[DFT (r2SCAN)] N-niobium pentoxide, under biaxial strain of +1% in the (001) plane: energy relative to the unstrained structure = 3.578 meV/atom, avg. in-plane stress (+ = tension) = 3.972 GPa
[PET-OMat-S (machine-learned potential)] Fe₂MnSi₃ (Cmmm): incompressibility = 171 GPa
[DFT (r2SCAN)] VPt3 (Pm-3m): electronic DOS in a window of about ±0.2 eV centered on the Fermi energy = 0.912 states/eV per atom, spin polarisation near the Fermi level = 58.99 %, maximum spin magnetic moment on a single atom = 1.616 μB [expt.: VPt3 (phase not stated): ordered moment 1 μB (for V, 1.7 K, atomically ordered)]
[Stillinger-Weber (force field)] STe₆Zn₇ (I4̄m2): incompressibility = 60 GPa
[HSE06+D3] C₁₃H₆Cl₂N₃O₂ (P2₁/c), under biaxial strain of -3% in the (001) plane: computed lowest direct bandgap = 1.235 eV
[hybrid DFT (HSE06)] AgCaFTe (P4/nmm), uniaxial strain ∥ [001]: -1%: mean atomic volume = 20.9 A^3/atom
[PBEsol+D3(BJ)] PbBi2O4 (C2/m): reciprocal of the direction-averaged inverse hole effective mass = 0.745 m_e
[WC] Ni₆PbTi (P4/mmm), keeping the TiNi₆Ge lattice: electronic DOS in a window of about ±0.2 eV centered on the Fermi energy = 0.389 states/eV per atom
[DFT (PBEsol)] CN₂TiV₂ (I4/mmm): polycrystalline transverse sound velocity = 5.826 km/s, θD^el = 928.7 K
[PET-OMat-S (machine-learned potential)] Co3PtNi4 (Cm): arithmetic mean of the Voigt and Reuss shear moduli = 97.26 GPa, VRH-averaged elastic modulus E = 244.9 GPa, νH = 0.259, longitudinal wave velocity of the polycrystalline aggregate = 5.231 km/s, polycrystalline transverse sound velocity = 2.984 km/s, θD^el = 437.0 K
[SCAN] ordered SnS₀.₅Se₀.₅, sheet: computed energy gap = 1.17 eV
[DFT (PBEsol)] Mo₁₅Ta (Pm3̄m), under biaxial strain of +0.5% in the (001) plane: computed energy gap = 0.00 eV